{"formula": "amorphous InGaZnO4 of low density (4.75 g/cm³)", "case": "In atom (bonded to 5 O; 2.78 Å from the defect) at an O vacancy holding two H (charge +2; as one H on metal and a hydroxyl; the missing O was bonded to 2 In, 1 Ga and 1 Zn; nearest metals Ga at 1.9 Å, In at 2.2 Å, In at 2.6 Å, Zn at 2.6 Å and Zn at 3.5 Å)", "xc": "r2SCAN", "remark": "not checked against measurements; a learned potential made the glass; without the cell's charged background, about 0.2 eV higher per unit of positive charge; with the core hole its sign may differ", "initial-state contribution to the In 1s binding energy shift from the average over In atoms in the defect-free film [eV]": 0.44, "initial-state In 1s core-level binding energy shift relative to the same atom in the defect-free structure [eV]": 0.65}